Calculated properties

harmonic transition-state theory on RPBE//rev-vdW-DF2 run on the reaction CH3C(O)2CHC(O)O* → CH3C(O)2CC(O)O* + H* on Rh(100) finished: log10 of the forward rate constant in s⁻¹ at 200 °C = 5.5, log10 of the forward rate constant in s⁻¹ at 300 °C = 7.0, log10 of the forward rate constant in s⁻¹ at 400 °C = 8.0, log10 of the reverse rate constant in s⁻¹ at 300 °C, per site at unit coverages = 6.0
harmonic transition-state theory on rev-vdW-DF2 run on the reaction AlH3I* + Cu* → AlH2I* + CuH* on Al/Cu-terminated η2-CuAl(001) (axes b < c < a) (remark: this method missed its lab check on barriers; the saddle is only one stage's, and another may be higher; DFT didn't follow the whole path) finished: log₁₀(k1/s⁻¹), forward step, per site with θ = 1 for each adsorbed reactant, T = 200 °C = 7.5, log₁₀(k1/s⁻¹), forward step, per site with θ = 1 for each adsorbed reactant, T = 300 °C = 8.6, log₁₀(k1/s⁻¹), forward step, per site with θ = 1 for each adsorbed reactant, T = 400 °C = 9.3, log10 of the reverse rate constant in s⁻¹ at 300 °C, per site at unit coverages = 5.7
harmonic transition-state theory on optB88-vdW//rev-vdW-DF2 run on reaction Ir(cod)(Cp)* → Ir(cyclo[CCHCHCHCH])(cod)* + H* on Ir(211) precovered with 7.7 CO per nm², 1.82 nm² cell, cod: 1,5-cyclooctadiene (remark: the same calculation in rev-vdW-DF2 missed its lab check on clean surfaces' barriers; the saddle has no imaginary mode on a rigid slab; the barrier may be too low, as DFT didn't follow the whole path; may be too fast, as any rise to the separated fragments isn't counted) finished: log10 of the forward rate constant in s⁻¹ at 200 °C = 4.5, log10 of the forward rate constant in s⁻¹ at 300 °C = 5.9, log10 of the forward rate constant in s⁻¹ at 400 °C = 6.9
harmonic transition-state theory on rev-vdW-DF2 run on surface reaction SiH4_ad → SiH3_ad + H_ad on Si-terminated CoSi2(111) in the presence of 9.9 coadsorbed Cl per nm², 1.12 nm² cell (remark: this method missed its lab check on clean surfaces' barriers; the surface itself rearranges; the layer has a lower arrangement that the search missed; the layer rearranges into a higher form than its reference, and a lower one may exist; may include a further rebuilding of the surface) finished: log10 of the forward rate constant in s⁻¹ at 200 °C = -3.9, log10 of the forward rate constant in s⁻¹ at 300 °C = -1.4, log10 of the forward rate constant in s⁻¹ at 400 °C = 0.3
harmonic transition-state theory on rev-vdW-DF2 run on the reaction CH3CH(CH3)OH* → CH3C(CH3)OH* + H* on Ru(0001) precovered with 2.9 tmm per nm², 1.02 nm² cell, tmm: trimethylenemethane (remark: this method missed its lab check on clean surfaces' barriers; may be too fast, as any rise to the separated fragments isn't counted) finished: log10 of the forward rate constant in s⁻¹ at 200 °C = -2.8, log10 of the forward rate constant in s⁻¹ at 300 °C = -0.5, log10 of the forward rate constant in s⁻¹ at 400 °C = 1.1, log10(sr) at 300 °C, with sr the reactive sticking coefficient without blocking by the layer = -13.5
harmonic transition-state theory on r2SCAN+rVV10//rev-vdW-DF2 run on the reaction AlH(acac)* → Al(acac)* + H* on Al/Cu-terminated θ-CuAl2(101), acac: acetylacetonate (remark: the same calculation in rev-vdW-DF2 missed its lab check on barriers) finished: log10 of the forward rate constant in s⁻¹ at 200 °C = 8.6, log10 of the forward rate constant in s⁻¹ at 300 °C = 9.8, log10 of the forward rate constant in s⁻¹ at 400 °C = 10.6, log10 of the reverse rate constant in s⁻¹ at 300 °C, per site at unit coverages = 10.4
harmonic transition-state theory on RPBE//rev-vdW-DF2 run on CN–H bond-breaking step HCN* → CN* + H* on Al-terminated D023-ZrAl3(110) finished: log10 of the forward rate constant in s⁻¹ at 200 °C = 3.1, log10 of the forward rate constant in s⁻¹ at 300 °C = 4.9, log10 of the forward rate constant in s⁻¹ at 400 °C = 6.2, log10 of the reverse rate constant in s⁻¹ at 300 °C, per site at unit coverages = 3.7, log10 of the reactive uptake coefficient per gas-surface collision at T = 300 °C = -2.6
harmonic transition-state theory on RPBE//rev-vdW-DF2 run on CH2CHCH2 loss from Mo(CH2CHCH2)4* to give Mo(CH2CHCH2)3* and CH2CHCH2* on Mo(110) with a pre-existing adlayer of 2.9 CH2CHCH2 per nm², 1.75 nm² cell (remark: the layer rearranges into a higher form than its reference, and a lower one may exist; the search may have missed a lower arrangement of the layer; no saddle, and the path may rise further; may be too fast, as any rise to the separated fragments isn't counted; the reactant is unbound in this method, so this means little) finished: log10 of the forward rate constant in s⁻¹ at 200 °C = 13.0, log10 of the forward rate constant in s⁻¹ at 300 °C = 13.1, log10 of the forward rate constant in s⁻¹ at 400 °C = 13.1
harmonic transition-state theory on optB88-vdW//rev-vdW-DF2 run on Hf(NH)F4* → Hf(HF)NF3* on Hf/N-terminated HfN(100) (remark: the same calculation in rev-vdW-DF2 missed its lab check on barriers; no saddle, and the path may rise further) finished: log10 of the forward rate constant in s⁻¹ at 200 °C = -23.0, log10 of the forward rate constant in s⁻¹ at 300 °C = -16.4, log10 of the forward rate constant in s⁻¹ at 400 °C = -11.8, common logarithm of the rate constant of the back reaction in s⁻¹ at 300 °C = 7.7
harmonic transition-state theory on rev-vdW-DF2 run on the reaction CN* → C* + N* on Al/Ru-terminated RuAl(110) (remark: this method missed its lab check on barriers; the surface itself rearranges) finished: log10 of the forward rate constant in s⁻¹ at 200 °C = -2.2, log10 of the forward rate constant in s⁻¹ at 300 °C = 0.4, log10 of the forward rate constant in s⁻¹ at 400 °C = 2.2, log10 of the reverse rate constant in s⁻¹ at 300 °C, per site at unit coverages = -4.8
harmonic transition-state theory on r2SCAN+rVV10//rev-vdW-DF2 run on reaction Cu(P(CH3)3)(Cp)* + H* → Cu(P(CH3)3)* + CpH* on Cu(111) (remark: the same calculation in rev-vdW-DF2 missed its lab check on barriers; only an estimate, as no saddle converged) finished: log₁₀(k1/s⁻¹), forward step, per site with θ = 1 for each adsorbed reactant, T = 200 °C = 4.9, log₁₀(k1/s⁻¹), forward step, per site with θ = 1 for each adsorbed reactant, T = 300 °C = 6.4, log₁₀(k1/s⁻¹), forward step, per site with θ = 1 for each adsorbed reactant, T = 400 °C = 7.5, log10 of the reverse rate constant in s⁻¹ at 300 °C, per site at unit coverages = 10.2
harmonic transition-state theory on rev-vdW-DF2 run on Si3H8* → SiH3SiH2SiH2* + H* on NiSi(111) (Ni/Si-terminated) with 0.6 nm⁻² of preadsorbed 1,4-diisopropyl-1,4-diazabutadiene, 1.54 nm² cell, iPr-dad: 1,4-diisopropyl-1,4-diazabutadiene (remark: this method missed its lab check on clean surfaces' barriers; an adsorbed state may be short-lived; getting through the layer probably has a higher barrier; no saddle, as the path falls straight to the products) finished: log10 of the forward rate constant in s⁻¹ at 200 °C = 12.7, log10 of the forward rate constant in s⁻¹ at 300 °C = 12.5, log10 of the forward rate constant in s⁻¹ at 400 °C = 12.3
harmonic transition-state theory on r2SCAN+rVV10//rev-vdW-DF2 run on reaction Ta(NH3)(Cp)* → Ta(NH3)* + (Cp)* on N-terminated ε-TaN(10-11) (remark: the same calculation in rev-vdW-DF2 missed its lab check on barriers; the barrier may be far too high, as the path may not begin at the reactant's lowest pose; DFT didn't follow the whole path) finished: log10 of the forward rate constant in s⁻¹ at 200 °C = -2.8, log10 of the forward rate constant in s⁻¹ at 300 °C = 0.4, log10 of the forward rate constant in s⁻¹ at 400 °C = 2.6, log10 of the reverse rate constant in s⁻¹ at 300 °C, per site at unit coverages = 6.1
harmonic transition-state theory on r2SCAN+rVV10//rev-vdW-DF2 run on *Co(CO)3(NO) → *Co(CO)2(NO) + *CO on CoSi(100) (Co/Si-terminated, Si precoverage 13.7 nm⁻²), 1.17 nm² cell (remark: the same calculation in rev-vdW-DF2 missed its lab check on clean surfaces' barriers; an adsorbed state may be short-lived; the slab's lower magnetic state isn't used; may be too fast, as any rise to the separated fragments isn't counted) finished: log10 of the forward rate constant in s⁻¹ at 200 °C = 7.4, log10 of the forward rate constant in s⁻¹ at 300 °C = 8.5, log10 of the forward rate constant in s⁻¹ at 400 °C = 9.3
harmonic transition-state theory on optB88-vdW//rev-vdW-DF2 run on reaction Ti(N(CH3)2)2Cl2* → Ti(CH3NCH2)(N(CH3)2)Cl2* + H* on Si-terminated C54-TiSi2(111) precovered with 7.3 CH3 per nm², 1.36 nm² cell (remark: the same calculation in rev-vdW-DF2 missed its lab check on clean surfaces' barriers; the surface itself rearranges; the layer rearranges into a lower form than its reference; an adsorbed state may be short-lived; the layer has a lower arrangement that the search missed; counts from the reactant's rearranged layer; may include a further rebuilding of the surface; may be too fast, as any rise to the separated fragments isn't counted) finished: log10 of the forward rate constant in s⁻¹ at 200 °C = -1.8, log10 of the forward rate constant in s⁻¹ at 300 °C = 0.6, log10 of the forward rate constant in s⁻¹ at 400 °C = 2.4
harmonic transition-state theory on rev-vdW-DF2 run on NiCl2* → NiCl* + Cl* on δ-Ni2Si(100) (b < a < c), Ni-terminated, 11.5 H nm⁻² precoverage, 1.05 nm² cell (remark: this method missed its lab check on clean surfaces' barriers) finished: log10 of the forward rate constant in s⁻¹ at 200 °C = 9.6, log10 of the forward rate constant in s⁻¹ at 300 °C = 10.1, log10 of the forward rate constant in s⁻¹ at 400 °C = 10.6, log10(sr) at 300 °C, with sr the reactive sticking coefficient without blocking by the layer = 0.0
harmonic transition-state theory on RPBE//rev-vdW-DF2 run on the reaction MoH2Cp2* + H* → MoH2(Cp)* + CpH* on Mo/Si-terminated tetragonal MoSi2(110) (remark: only an estimate, as no saddle converged) finished: log₁₀(k1/s⁻¹), forward step, per site with θ = 1 for each adsorbed reactant, T = 200 °C = 3.4, log₁₀(k1/s⁻¹), forward step, per site with θ = 1 for each adsorbed reactant, T = 300 °C = 5.0, log₁₀(k1/s⁻¹), forward step, per site with θ = 1 for each adsorbed reactant, T = 400 °C = 6.1, log10 of the reverse rate constant in s⁻¹ at 300 °C, per site at unit coverages = 2.4